* orthorhombic MgRhZn [Imma]: PBEsol room-temperature resistivity 9.7 μΩ cm
* Sr4ZnIn [P4/mmm], -2.4% uniaxial strain along [001]: r²SCAN a 4.036 Å, c-axis lattice parameter 14.22 Å, mass density 3.804 g cm⁻³, mean nearest-neighbour distance 3.427 Å, minimum first-shell coordination distance d_min of Zn 3.382 Å, longest Zn–X distance (X = first-shell neighbor) 3.382 Å
* rhombohedral LaSeTeTl [R3m]: MS0 volume per atom 35.1 Å³ per atom
* trigonal Pb2SSe2Zn [P3m1]: r²SCAN electron band mass 0.84 m₀
* rhombohedral Lu2NSn [R-3m]: SevenNet-l3i5 (machine-learned potential) (remark: without LO-TO splitting) maximum zone-center phonon frequency (no LO-TO splitting) 341 cm^-1
* orthorhombic C2NbW [Amm2]: PBEsol room-temperature resistivity 30.9 μΩ cm
* orthorhombic CuRh2Ta [Pmmm]: HSE06 volume per atom 14.3 Å³ per atom
* NaCl-type LaO, -1.5% isotropic strain within the (001) plane: PBEsol (ρλ)_ab 8.304 10⁻¹⁶ Ω m², out-of-plane (c-axis) ρλ product 8.603 10⁻¹⁶ Ω m², ΔE vs. the undeformed cell 7.650 meV/atom, mean in-plane stress σ_∥ (positive = tensile) -5.168 GPa
* cubic Mo6PtSn [Pm-3]: HSE12s (remark: doubtful: it includes the strain energy of another functional's geometry) ΔH_mix relative to Mo3Sn (Pm-3n) and Mo3Pt (Pm-3n) -14.01 meV/atom
* orthorhombic Al3CoCuNi [Amm2]: PBEsol formation energy -0.34 eV/atom
* Ta2GaC [R3m]: HSE06 D(E) averaged from about 0.2 eV below to about 0.2 eV above E_F 0.291 states/eV per atom, mean carrier speed at the Fermi energy 6.536 10⁵ m/s
* Ba2Bi2O2TeS2 [C2/m]: HSE06 average distance between S and its 2 nearest neighbours 2.769 Å, average distance between Te and its 2 nearest neighbours 3.196 Å
* trigonal Ge2S5Y2 [P-3m1]: LDA lowest q = 0 optical phonon frequency ν_opt (minus sign if imaginary) -53.88 cm^-1
* tetragonal Co4Cu4MnNiPt2 [I4/mmm]: PBEsol volume per atom 11.9 Å³ per atom
* TiAlN2 [I41/amd]: r²SCAN formation energy -1.56 eV/atom
* tetragonal AlPS4 [I-4]: PBEsol formation energy -0.59 eV/atom
* tetragonal BiIn [P4/nmm], +2.4% isotropic strain within the (001) plane: PBEsol lattice strain perpendicular to the (001) planes -3.859 %
* beta-Ga2O3 [C2/m], +2% biaxial strain in (001), no Poisson relaxation: SevenNet-l3i5 (machine-learned potential) ΔE vs. the undeformed cell 9.807 meV/atom, mean in-plane stress σ_∥ (positive = tensile) 6.899 GPa
* orthorhombic HfIn2O5 [Cmcm]: HSE06 theoretical bandgap 4.05 eV
* monoclinic ordered Mg0.25Cd0.25Zn0.5Se0.5S0.5 [C2], -2.25% isotropic strain within the (001) plane: PBEsol lowest q = 0 optical phonon frequency ν_opt (minus sign if imaginary) 61.39 cm^-1
* trigonal MoN2V [P-3m1]: PBEsol theoretical bandgap 0.00 eV
* orthorhombic InNaNbTe4Tl [I222]: PET-OMat-S (machine-learned potential) (remark: without LO-TO splitting) maximum zone-center phonon frequency (no LO-TO splitting) 255 cm^-1
* monoclinic Al4As2GaN3 [C2]: LDA hole effective mass (harmonic mean over directions) 1.054 m₀
* orthorhombic ordered In0.25Al0.75P0.5As0.5 [Amm2], +3.6% uniaxial strain parallel to [100]: PET-OMat-S (machine-learned potential) volume per atom 23.9 Å³ per atom
* KNa2Au3SbP [R3m]: SOGGA11-X theoretical bandgap 2.13 eV
* cubic MgO4Y2 [Fd-3m]: r2SCAN+D3(BJ) volume per atom 14.2 Å³ per atom
* orthorhombic Pb4S3Se2Sn [Imm2]: GW (G0W0@HSE06) theoretical minimum direct band gap 0.424 eV
* hexagonal F2IK [P63/mmc], -1.5% isotropic strain within the (10-10) plane: WC lowest q = 0 optical phonon frequency ν_opt (minus sign if imaginary) -26.33 cm^-1
* monoclinic O3Pt2S3Si2 [Cm]: LDA (remark: doubtful: it includes the strain energy of another functional's geometry) formation energy -1.24 eV/atom
* orthorhombic Mo4Pt3Rh [Amm2]: HSE03+SOC D(E) averaged from about 0.2 eV below to about 0.2 eV above E_F 0.473 states/eV per atom
* Ni2CuIn4 [I4/mmm]: AM05 volume per atom 17.3 Å³ per atom
* orthorhombic BeHgS3Zn [Imm2], -1.5% isotropic strain within the (100) plane: PBEsol ΔE vs. the undeformed cell 3.791 meV/atom, mean in-plane stress σ_∥ (positive = tensile) -2.115 GPa